Simulation summary

rhombohedral RbNa2LaI6 (R3, rhombohedral) by DD-RSH-CAM -> calculated minimum direct energy gap 5.877 eV